Calculated properties

LiBaZr2F11 in I4/m by HSE06 -> calculated band gap 8.30 eV
MgRhAs in P4/nmm by r2SCAN -> calculated band gap 0.00 eV